r²SCAN run on Na2Sn(SeO4)2 (space group R-3m), (0001) surface, atoms: as cut finished: IE (semilocal DFT) = 3.99 eV, semilocal EA = 0.89 eV
r2SCANh run on Bi8Cd16TaSb7O48 (space group R3) finished: cell volume per atom = 14 Å^3/atom
r²SCAN run on β-Y5Mg24 (remark: the magnetic order is undecided) finished: total magnetic moment per atom = 0.0 μB/atom
r2SCAN+rVV10 run on Ag8Hg8FeSb7Se16 (space group #1) finished: total magnetic moment per atom = 0.0 μB/atom